r2SCAN meta-GGA gives Be6 Cd1 S7 (space group R3m) (remark: without LO-TO splitting) a highest phonon wavenumber at q = 0 (without LO–TO splitting) of 664 cm⁻¹.

DFT-LDA gives Ge3 Pb1 (space group C2/m) a bulk modulus of 57 GPa.

DFT (PBEsol) gives Cu2IrHg (space group P4/mmm) a formation enthalpy of 0.20 eV per atom.

DFT (PBEsol) gives RhCu (space group P4/nmm) (remark: without LO-TO splitting) a highest phonon wavenumber at q = 0 (without LO–TO splitting) of 263 cm⁻¹.